We ran r2SCAN on Ag₆Pd₃Mn₂ [C2/m] and found that its magnetization M is 0.83 μ_B/atom.